{"formula": "Y4AsSe3", "sg": "Pm-3m", "case": "neutral As interstitial, 32-atom cell", "xc": "r²SCAN+D3(BJ)", "DOS near E_F (about ±0.4 eV) [states/eV per atom]": 0.358}
{"formula": "tetragonal Ag2LaO4", "sg": "I41/a", "case": "neutral O interstitial, cell size N_atoms = 28", "xc": "HSEsol", "DOS near E_F (about ±0.4 eV) [states/eV per atom]": 0.248}
{"formula": "trigonal Mo3TiSi2C6", "sg": "P3m1", "case": "substitutional Nb on the Ti site, 1 out of 4", "xc": "r²SCAN+SOC", "DOS near E_F (about ±0.4 eV) [states/eV per atom]": 0.433}
{"formula": "HfZrSe2Te2", "sg": "P3m1", "case": "In substituting for Zr (site 1 of 2), 1 in 6", "xc": "optB88-vdW", "DOS near E_F (about ±0.4 eV) [states/eV per atom]": 0.264}